formula, symmetry, case, measured, functional, result
SrSnN2, R-3m, -, -, r²SCAN, mass density 6.74 g/cm^3; energy above the lowest-energy combination of other phases 48 meV atom⁻¹; atomisation energy per atom 4.07 eV/atom
NaYTe2, R-3m, -, -, GGA-PBE, mass density 4.75 g/cm^3; energy above the lowest-energy combination of other phases -85 meV atom⁻¹; atomisation energy per atom 3.87 eV/atom
C4V4Zr, I4/m, -, -, GGA-PBEsol, mass density 6.04 g/cm^3; N(E_F) 0.53 per eV per atom
BiF6LiTl2, Fm-3m, -, -, r²SCAN, mass density 7.59 g/cm^3; energy above the lowest-energy combination of other phases 55 meV atom⁻¹; atomisation energy per atom 3.70 eV/atom
PbSn4Te5, I4/mmm, -, -, r²SCAN+rVV10, mass density 6.80 g/cm^3; energy above the lowest-energy combination of other phases 4 meV atom⁻¹; atomisation energy per atom 3.27 eV/atom
LiCrVF6, P-31c, -, -, r²SCAN+U, mass density 3.89 g/cm^3; energy above the lowest-energy combination of other phases 15 meV atom⁻¹
BaZrCl6, R-3, -, BaZrCl6 (phase not stated): density 3.15 g/cm³ (298 K), GGA-PBE, mass density 2.76 g/cm^3; energy above the lowest-energy combination of other phases 18 meV atom⁻¹; atomisation energy per atom 4.22 eV/atom
CsLiS5Sn2, P1, -, -, r²SCAN, mass density 3.41 g/cm^3; energy above the lowest-energy combination of other phases 31 meV atom⁻¹; atomisation energy per atom 3.48 eV/atom
B4CrV, P6/mmm, -, -, r²SCAN, mass density 5.15 g/cm^3; energy above the lowest-energy combination of other phases 0 meV atom⁻¹; atomisation energy per atom 6.05 eV/atom; N(E_F) 0.32 per eV per atom
B5FeTi3, Amm2, -, -, r²SCAN, mass density 5.04 g/cm^3; energy above the lowest-energy combination of other phases 83 meV atom⁻¹; atomisation energy per atom 6.40 eV/atom; N(E_F) 0.19 per eV per atom
O3PbTl4, P3m1, -, -, r²SCAN, mass density 9.62 g/cm^3; energy above the lowest-energy combination of other phases 85 meV atom⁻¹
F7KSc2, Cmmm, -, -, r²SCAN, mass density 3.12 g/cm^3; energy above the lowest-energy combination of other phases -25 meV atom⁻¹; atomisation energy per atom 5.55 eV/atom
GaPN2, I-42d, -, -, r²SCAN, mass density 4.44 g/cm^3; energy above the lowest-energy combination of other phases 468 meV atom⁻¹; atomisation energy per atom 4.00 eV/atom
AcN2Pr, P63mc, -, -, r²SCAN, mass density 7.08 g/cm^3
iron(III) vanadate, P21/c, -, FeVO4 (P-1): density 3650 kg/m³, r²SCAN+U, mass density 2.91 g/cm^3; energy above the lowest-energy combination of other phases 23 meV atom⁻¹
O6Si2Ti, I4/mmm, -, -, r²SCAN, mass density 1.63 g/cm^3; energy above the lowest-energy combination of other phases 68 meV atom⁻¹; atomisation energy per atom 6.51 eV/atom
Zr5Bi3, C2/c, -, -, GGA-PBE, mass density 9.37 g/cm^3; energy above the lowest-energy combination of other phases 19 meV atom⁻¹; atomisation energy per atom 5.16 eV/atom; N(E_F) 0.71 per eV per atom
AgF7KMn, R3, -, -, r²SCAN+U, mass density 4.01 g/cm^3; energy above the lowest-energy combination of other phases 146 meV atom⁻¹
Al3FO4, P-3, -, -, r²SCAN+rVV10, mass density 3.82 g/cm^3; energy above the lowest-energy combination of other phases 26 meV atom⁻¹; atomisation energy per atom 6.37 eV/atom
Br2CaCsI, P4/mmm, -, -, GGA-PBE, mass density 3.67 g/cm^3; energy above the lowest-energy combination of other phases 11 meV atom⁻¹; atomisation energy per atom 3.20 eV/atom
AlIrTi, Pnma, -, -, GGA-PBE, mass density 9.33 g/cm^3; energy above the lowest-energy combination of other phases 8 meV atom⁻¹; atomisation energy per atom 6.15 eV/atom; N(E_F) 0.54 per eV per atom
sodium copper trifluoride, P-1, -, -, r²SCAN, mass density 4.08 g/cm^3
CsLaS2, R-3m, -, -, r²SCAN, mass density 4.24 g/cm^3; energy above the lowest-energy combination of other phases -145 meV atom⁻¹; atomisation energy per atom 4.81 eV/atom
Be2Ge5Ir6V6, P3m1, nonmagnetic calculation, -, r²SCAN, mass density 10.59 g/cm^3; atomisation energy per atom 5.66 eV/atom
Rb4CO2(C2O4)2, Amm2, -, -, r²SCAN, mass density 2.99 g/cm^3; atomisation energy per atom 5.25 eV/atom
NiReSi, P-62m, -, -, r²SCAN, mass density 12.48 g/cm^3; energy above the lowest-energy combination of other phases 37 meV atom⁻¹; atomisation energy per atom 5.97 eV/atom; N(E_F) 0.77 per eV per atom
L21 InPd2Ti, -, -, -, r²SCAN, mass density 9.51 g/cm^3; energy above the lowest-energy combination of other phases -26 meV atom⁻¹; atomisation energy per atom 4.44 eV/atom; N(E_F) 0.84 per eV per atom
cubic cesium tin tribromide, Pm-3m, -, -, r²SCAN+rVV10, mass density 4.24 g/cm^3; energy above the lowest-energy combination of other phases 6 meV atom⁻¹; atomisation energy per atom 3.09 eV/atom
BRh3, Pnma, -, -, r²SCAN, mass density 11.15 g/cm^3; energy above the lowest-energy combination of other phases 31 meV atom⁻¹; atomisation energy per atom 5.83 eV/atom; N(E_F) 1.25 per eV per atom
PaPtSi, I41md, -, -, r²SCAN, mass density 12.70 g/cm^3; atomisation energy per atom 6.61 eV/atom; N(E_F) 1.022 per eV per atom
In4LaRh4, I4/mmm, -, -, r²SCAN, mass density 9.48 g/cm^3; atomisation energy per atom 4.48 eV/atom; N(E_F) 0.31 per eV per atom
LaNaO4Ti, Ama2, -, -, r²SCAN, mass density 4.54 g/cm^3; energy above the lowest-energy combination of other phases 63 meV atom⁻¹; atomisation energy per atom 6.19 eV/atom